Simulation summary

Crystal	System	Theory	Remark	Total energy with respect to the AcBbA BcCaB configuration [meV per unit cell]
bilayer of α-In2Se3 (fourfold side down) on α-In2Se3 (fourfold side up) in AcBbA AbBcA stacking	biaxial strain ε = +4%, site order: bottom to top, uppercase = anion	HSE06-D3(BJ) on r2SCAN+rVV10 geometries	not checked against measurements; sensitive to the layer spacing, which this method didn't relax	175.47